First-principles data

DFT (PBEsol) predicts that a neutral Np-on-Na antisite in Na4NpO5 (I4/m) (30-atom cell) has an avg. 1NN radial relaxation around the defect (+ outward, − inward) of -0.240 Å and a displacement d_max of the most displaced host atom of 0.409 Å.

DFT (PBEsol) predicts that Al5As4P (Imm2) has a ΔHf of -0.46 eV/atom.

r²SCAN+D3(BJ)-ATM predicts that the (101) surface of Ag2ScY3 (P4/mmm) (6.8 Å slab) has a near-Fermi-level density of states (DOS, window half-width ≈ 0.2 eV) of 1.202 states/eV per atom.

DFT (PBEsol) predicts that AlAs5Ga4InP (Cm) has a calculated bandgap of 0.52 eV.